Simulation summary

formula, space group, case, theory, result
AgCuHgGeS₄, "I4̄, #82", fixed AgCuHgSnS₄ cell, r2SCAN meta-GGA, mean nearest-neighbour distance 2.377 Å; average Ge-site bond length (4 nearest neighbors) 2.283 Å
Ca4La4IrRu, I4/mmm, "+1% biaxial strain in the (001) plane, other dimensions held", r2SCAN meta-GGA, mean nearest-neighbour distance 3.052 Å; minimum distance from Ru to its nearest neighbors 2.772 Å; longest Ru–neighbour distance in the first coordination sphere 2.983 Å
LaMnSbO₆, "P312, #149", "-3% (101̄0) biaxial strain, out-of-plane dimension fixed", HSE06 hybrid DFT, mean nearest-neighbour distance 1.935 Å; minimum distance from La to its nearest neighbors 2.370 Å; longest La–neighbour distance in the first coordination sphere 2.403 Å
Pb₃SnO₆, "R3̄, #148", "+2% strain along the [112̄0] axis, no transverse cell relaxation", r2SCAN meta-GGA, mean nearest-neighbour distance 2.186 Å; minimum distance from Sn to its nearest neighbors 2.077 Å; longest Sn–neighbour distance in the first coordination sphere 2.086 Å